Computed values

bare (110)-oriented molybdenum surface, surface Mo atom (bonded to 10 Mo, and to F of the adsorbate; level with the adsorbate-free surface's top heavy atom; one of 5 alike) beside reacted SF4 (split into S (on Mo) and 4 × F (on Mo)), adsorbed at an areal density of 0.89/nm² by r2SCAN ΔSCF on r2SCAN+rVV10 geometries (remark: its lab check passed, but had no case like this; other products may be lower) => Mo 3d5/2 binding energy (referenced to the Fermi level, calibrated to one measured line) 227.81 eV, Mo 3d5/2 binding energy shift relative to the substrate peak -0.08 eV, initial-state contribution to the substrate-referenced molybdenum 3d5/2 binding-energy shift 0.02 eV, final-state contribution to the Mo 3d5/2 core-level shift relative to the substrate peak -0.10 eV